stack of MoS2, MoS2 and WS2 (bottom to top) in AbA CaC BcB stacking, sites lettered from the bottom, anions in capitals, strained to a common lattice | r2SCAN+rVV10 (remark: not checked against measurements) | layer-resolved CBM weight (layer 2, numbered bottom to top) 100 % | layer-resolved CBM weight (layer 3, numbered bottom to top) 0.00 %